Q: What does SevenNet-l3i5+D3(BJ) (machine-learned potential) give for C26H8Cl2F14N2O4 [No. 2]?
A: The lowest ω_opt(Γ) (< 0 if imaginary) is 34.30 cm⁻¹.

Q: What does DFT (PBEsol) give for CuSiBiS [R3m]?
A: The lowest ω_opt(Γ) (< 0 if imaginary) is 44.97 cm⁻¹, the E_onset (α = 10 μm⁻¹) is 1.369 eV, the R at 589 nm is 42.03 %, the 589 nm refractive index is 4.140, the extinction coefficient k at 589 nm is 1.466 and the 193 nm refractive index is 1.516.

Q: What does PET-OMat-S (machine-learned potential) give for Gd2ScO2 [I4/mmm]?
A: The lowest ω_opt(Γ) (< 0 if imaginary) is 76.45 cm⁻¹.

Task: estimate the MACE-MPA-0 (machine-learned potential) result for NaNbSe2 [P-6m2].
Answer: lowest ω_opt(Γ) (< 0 if imaginary) 125.4 cm⁻¹

Task: estimate the DFT (PBEsol) result for PtCo3Al4 [P4/mmm].
Answer: lowest ω_opt(Γ) (< 0 if imaginary) 69.48 cm⁻¹

Task: estimate the SevenNet-l3i5 (machine-learned potential) result for PtCu5Al4 [No. 156].
Answer: lowest ω_opt(Γ) (< 0 if imaginary) 34.95 cm⁻¹

Task: estimate the PET-OMAD-S (machine-learned potential) result for SrZrSb2 [No. 166].
Answer: lowest ω_opt(Γ) (< 0 if imaginary) 106.9 cm⁻¹

Q: What does SevenNet-l3i5 (machine-learned potential) give for TiPd2NiGe2 [No. 115]?
A: The lowest ω_opt(Γ) (< 0 if imaginary) is 37.67 cm⁻¹.